First-principles data

Task: estimate the r2SCAN meta-GGA result for TiSiC$_{2}$ (P6$_{3}$mc).
Answer: m$_{e}$* 0.66 mₑ